1. zinc thiogallate in Imma: r2SCAN meta-GGA calculated density 4.24 g/cm3, E_compound − E_competing phases 161 meV atom⁻¹, cohesive energy Ec 3.44 eV/atom; vs observed: ZnGa2S4 (thiogallate, I-4): density 3.8 g/cm³
2. C2 Mo2 Ta1 in P-3m1: r2SCAN meta-GGA magnetization M 0.00 Bohr magnetons per atom
3. Al8 Cr1 Fe3 in P42/mnm: r2SCAN meta-GGA enthalpy of formation -0.20 eV/atom
4. In2GaVO6 in P-6m2: r2SCAN meta-GGA K0 197 GPa
5. Fe3 Pd15 Th2 in P4/mmm, (001) surface plane: r2SCAN meta-GGA surface energy σ 1.65 J m⁻²
6. Be3 S2 Se4 Zn3 in P1: r2SCAN meta-GGA enthalpy of formation -0.94 eV/atom
7. L12 Fe3Pt: r2SCAN meta-GGA enthalpy of formation -0.15 eV/atom
8. F2 H1 Li6 N6 Tc3 in P63/mcm: r2SCAN meta-GGA shear modulus 101 GPa, Young's modulus 247 GPa
9. Ge1 Rh2 Sn6 in Pmmn: DFT (PBEsol) enthalpy of formation -0.26 eV/atom
10. Bi5 Sn3 Tb1 in Pm: r²SCAN+rVV10 enthalpy of formation -0.14 eV/atom
11. hexagonal cesium manganese fluoride: r²SCAN+U volume per atom 17.0 Å³/atom
12. B4CN4 in P3m1: r²SCAN+rVV10 computed band-gap energy 2.07 eV
13. Cr1 Ge2 in P4/mmm: r2SCAN meta-GGA K0 109 GPa
14. Co1 Mo8 W7 in Pm-3m: r2SCAN meta-GGA magnetization M 0.00 Bohr magnetons per atom
15. K2 Li1 Na1 Nb4 O8 in P-3m1: r²SCAN+rVV10 magnetization M 0.00 Bohr magnetons per atom
16. Al2 Bi1 Se5 in P1: r²SCAN+rVV10 calculated density 4.95 g/cm3, E_compound − E_competing phases 60 meV atom⁻¹, cohesive energy Ec 3.64 eV/atom
17. In3 Li3 Sn5 in P-43m, (211) surface plane: r²SCAN+rVV10 surface energy σ 0.72 J m⁻²
18. zirconia in Pbcn, nonmagnetic calculation: r2SCAN meta-GGA enthalpy of formation -3.70 eV/atom; vs observed: ZrO2 (monoclinic, P21/c): formation enthalpy -263.1 kcal/mol, or -3.803 eV/atom (298 K)
19. Cr3 Ru4 Zn1 in Im-3m: r2SCAN meta-GGA K0 214 GPa
20. As2 Cd1 Rb1 Ti1 in Pbcm: r2SCAN meta-GGA volume per atom 24.8 Å³/atom
21. Cd1 Sb4 Sn2 Zn1 in I-4: r²SCAN+rVV10 volume per atom 32.7 Å³/atom
22. N4 Si1 Ti2 in P-4m2: r2SCAN meta-GGA volume per atom 10.0 Å³/atom
23. copper pyrophosphate in P-1: r²SCAN+rVV10 Young's modulus 88 GPa
24. PdRuMoO6 in C2/c: r2SCAN meta-GGA enthalpy of formation -1.33 eV/atom
25. N2 Sc1 V1 in R-3m: r2SCAN meta-GGA enthalpy of formation -1.71 eV/atom
26. C1 Co7 O24 P6 in P-1: r²SCAN+U enthalpy of formation -2.03 eV/atom
27. Ga2 Mn1 P4 Zn2 in R3m: r²SCAN+rVV10 calculated density 4.41 g/cm3, E_compound − E_competing phases 23 meV atom⁻¹, cohesive energy Ec 3.42 eV/atom
28. Fe2O3·2H2O in C2: derived from the RPA on the spins' coupling (on r²SCAN+U's orbitals) RPA stabilization energy of the lowest antiferro- or ferrimagnetic order over FM 289 meV per magnetic atom
29. Be1 N2 Sn2 in P21: r²SCAN+rVV10 enthalpy of formation -0.36 eV/atom
30. indium(III) iodide in R-3: HSEsol volume per atom 39.8 Å³/atom
31. Ag1 Cu1 Fe2 Se4 in I-4: r2SCAN meta-GGA calculated density 5.53 g/cm3, E_compound − E_competing phases 26 meV atom⁻¹, cohesive energy Ec 3.61 eV/atom
32. Hf1 O6 Sn2 in P21/c: r²SCAN+rVV10 enthalpy of formation -2.57 eV/atom